Si(110) surface with its remaining dangling bonds terminated by H, reaction CH3* + H* → CH4(g) (recombinative desorption) at two bonded surface atoms (Si-CH3 and Si-H), 1.25 nm² slab cell
functional: transition-state theory on RPBE//r²SCAN+rVV10
remark: r2SCAN+rVV10 missed its lab check on barriers
log10 of the rate constant in s⁻¹ from the start of the path at 400 °C: -7.6
log10 of the rate constant in s⁻¹ from the start of the path at 600 °C: -2.8
log10 of the rate constant in s⁻¹ from the start of the path at 800 °C: 0.2
log10 of the rate constant in s⁻¹ from the start of the path at 1000 °C: 2.3